First-principles data

Calculations on O12VW4 [Fmmm] with HSE yield a maximum magnitude of the atomic-sphere moment μ(V) of 1.84 μB and a maximum magnitude of the atomic-sphere moment μ(W) of 0.48 μB.